- Ta2Si on AlN(10-10): r²SCAN with HSE06 band edges (remark: this method failed its lab check) electron barrier 2.64 eV, hole barrier 2.97 eV
- hexagonal Co(0001) on hexagonal GaN(0001)A: r²SCAN+rVV10 (remark: this method failed a lab check: work of separation) work of separation 3.18 J/m²